GdCo12B6 (R-3m): theory against experiment

### Lattice constant a
| source | value | notes |
|---|---|---|
| PBE+U | 9.392 Å | calculated |
| lab | 9.454 Å | SrNi12B6 type, 298 K |

### Lattice constant c
| source | value | notes |
|---|---|---|
| PBE+U | 7.409 Å | calculated |
| lab | 7.453 Å | SrNi12B6 type, 298 K |
| lab | 7.449 Å | SrNi12B6 type, 298 K |
| lab | 7.435 Å | SrNi12B6 type, 298 K |

### Net moment
| source | value | notes |
|---|---|---|
| r²SCAN | 0.134 μB/atom | calculated |
| PBE+U | 0 μB/atom | calculated |
| lab | 0.0942 μB | saturation moment per atom, 4.2 K, at 5 T |
| lab | 0.0716 μB | saturation moment per atom, 4 K, at 2 T |
| lab | 0.111 μB | saturation moment per atom, SrNi12B6 type, 4.2 K |
| lab | 0.0884 μB | saturation moment per atom |

### Debye temperature
| source | value | notes |
|---|---|---|
| r²SCAN | 588 K | calculated |
| lab | 480 K | calorimetric, fit over 80-250 K |